{"compound": "Ge2TiCl8", "space_group": "C2/m", "method": "r²SCAN+rVV10", "average Cl-site bond length (first coordination sphere) [Å]": 2.356}
{"compound": "CrLi2OCl5", "space_group": "Cm", "method": "HSE", "average Cl-site bond length (first coordination sphere) [Å]": 2.389}
{"compound": "AuCuCs2Cl6", "space_group": "I4/mmm", "method": "HSE", "remark": "doubtful: two programs disagree under PBEsol", "average Cl-site bond length (first coordination sphere) [Å]": 2.254}
{"compound": "KSeO2Cl", "space_group": "P21/m", "method": "GGA-PBEsol", "average Cl-site bond length (first coordination sphere) [Å]": 2.640}